cubic yttrium(III) oxide in Ia-3, vacancy-assisted diffusion of substitutional indium on yttrium sites, path: the lowest for long-range travel, charge -3 by HSE06 (remark: a rival form or path lies close; not checked against measurements) => migration volume ΔVm = ∂Em/∂P 0.1 Å³, minimum ∂Em/∂ε_biax over orientations, (001) plane, tensile strain positive -121 meV/%, strain derivative of the migration barrier for biaxial strain in the (001) plane (tensile positive), maximum over orientations 128 meV/%, minimum strain derivative of the migration barrier over orientations, uniaxial stress along [110] (tensile strain positive) -116 meV/%, highest change in migration barrier per unit tensile strain over all orientations, uniaxial stress along [110] 84 meV/%